DFT results

[rev-vdW-DF2] RuCp2 adsorbed on Ru(10-15) precovered with 11.8 H per nm², 1.69 nm² cell (remark: an adsorbate's ring lies on the surface, and has nearly left its metal): adsorbate net charge from Bader charge analysis = -0.35 e, ΔΦ_ads = -1.13 eV, highest adsorbate normal-mode frequency (harmonic approximation) = 3139 cm-1
[r²SCAN] F on O's site in amorphous In-Zn oxide (In:Zn = 1:3), at an O site originally bonded to Zn at 1.93 Å, Zn at 2.02 Å, Zn at 2.03 Å, In at 2.11 Å (remark: a learned potential made the glass; not checked against measurements; one site in one model): Fermi level, counted upwards from the conduction band minimum, at which the ion takes two electrons and parts into a neutral O vacancy and a distant ion (charge +1) = 0.95 eV